AgPt7Ge2 (space group Cm)
functional: optB86b-vdW
cell volume per atom: 16.5 Å3/atom

rhombohedral CsYIn$_2$Br$_6$ (space group R3)
functional: hybrid DFT (HSE06)
cell volume per atom: 42.7 Å3/atom

orthorhombic Pb$_4$SSe$_2$Te (space group Pmm2)
functional: hybrid DFT (HSE06)
cell volume per atom: 30.4 Å3/atom

cubic Zr$_3$AlC (space group Pm-3m)
functional: PET-MAD-S 1.6 (machine-learned potential)
cell volume per atom: 18.5 Å3/atom

orthorhombic ordered Sn$_{0.1}$Ge$_{0.3}$Si$_{0.6}$ (space group Imm2), +3% biaxial (100) strain at constant perpendicular cell length
functional: PET-MAD-S 1.6 (machine-learned potential)
remark: without LO-TO splitting
highest phonon wavenumber at q = 0 (without LO–TO splitting): 454 cm^-1

Sr2AlAsO6 (space group Fm-3m), +1% uniaxial strain along [111]
functional: PET-OMat-S (machine-learned potential)
E$_{strain}$: 1.160 meV atom⁻¹
uniaxial stress σ (positive in tension): 3.329 GPa

tetragonal CuGaCl$_4$ (space group I-4), +1% biaxial strain parallel to (001)
functional: DFT (r2SCAN)
E$_{strain}$: 0.135 meV atom⁻¹
half-trace of the in-plane stress tensor (compression negative): 0.087 GPa

AgZnInS3 (space group Cm)
functional: r2SCAN+D4
remark: doubtful
hole conductivity effective mass (directional harmonic mean): 1.095 m₀